Calculated properties

NiSiAsP<sub>2</sub> (space group Cm) was studied in DFT-r2SCAN, where its reflectance at 450 nm equals 45 %, its reflectance at 550 nm equals 46 %, its reflectance at 633 nm equals 44 % and its reflectance at 650 nm equals 42 %.